DFT results

MACE-MPA-0 (machine-learned potential) run on TiMoSi4 (space group F222), +1% uniaxial strain along [100] finished: strain energy per atom = 1.294 meV per atom, uniaxial stress (tension positive) = 2.967 GPa